formula  symmetry  system  theory  remark  result
PtIn2  Fm-3m  Na substituting for In, 1 in 16  WC  doubtful: it includes the strain energy of another functional's geometry  substitutional energy 0.56 eV
AlCV2(11-20)  R3m  7.2 Å slab  HSE06  -  electronic DOS in a window of about ±0.2 eV centered on the Fermi energy 0.324 states/eV per atom
SnTa8(110)  I4/mmm  6.9 Å slab  HSE12s  -  electronic DOS in a window of about ±0.2 eV centered on the Fermi energy 1.063 states/eV per atom
AuInTe3Zr  P-1  zinc replacing indium, 1 out of 6  PBEsol  -  substitutional energy 0.69 eV
YNb2O6  C2/m  (010) surface, 5.7 Å film  PBEsol  -  work function Φ 3.20 eV
Mg4LaY  F-43m  Ag substituting for Mg, 1 in 32  r²SCAN  -  electronic DOS in a window of about ±0.4 eV centered on the Fermi energy 0.912 states/eV per atom
K3SeO4F  I4/mcm  Cl substituting for F, 1 in 4  PBEsol  doubtful: this method may have relaxed the cell to another structure than the given one  substitutional energy 1.51 eV
rock-salt TiC  Fm-3m  Ge substituting for Ti, 1 in 16  r²SCAN  -  lattice parameter a 4.330 Å; avg. dopant–NN distance (6 neighbors) 2.165 Å; lattice volume change on a per-atom basis 0.145 %
MgS7Zn6  R3m  arsenic replacing sulfur (site 7 of 7), 1 out of 21  PBEsol  -  calculated largest eigenvalue gap in the neighborhood of the Fermi level 1.435 eV
Bi2MgSr2  Cmc21  -  r²SCAN  -  formation energy -0.97 eV per atom
Ti5Te8  C2/m  neutral Te vacancy (site 2 of 3), 26-atom cell, Te-rich  optB88-vdW  doubtful: it includes the strain energy of another functional's geometry  E_f 2.84 eV
MoW4  I4/m  vanadium replacing molybdenum, 1 out of 5  r²SCAN  -  lattice parameter a 7.064 Å; c-axis length 3.159 Å; avg. dopant–NN distance (8 neighbors) 2.720 Å; lattice volume change on a per-atom basis -0.614 %
Ta2Mo5  R-3m  (0001) surface, 19.3 Å film  HSEsol+SOC  -  calculated E_g 0.00 eV
Cl2MoO2  Cc  neutral molybdenum self-interstitial, calculated in a cell of 30 atoms  HSE06  doubtful  calculated largest eigenvalue gap in the neighborhood of the Fermi level 1.091 eV
CuLaNiSi2(100)  I-4m2  8.2 Å slab  PBEsol  -  work function Φ 3.93 eV
Y2S2Se  Immm  -  PBEsol  -  formation energy -2.07 eV per atom